zirconium titanate(100) surface (space group No. 119), 3.9 Å film
functional: DFT-PBEsol
electron affinity: 3.7 eV

CsReN2F2(001) surface (space group No. 15), 9.2 Å film
functional: DFT-PBEsol
electron affinity: 3.6 eV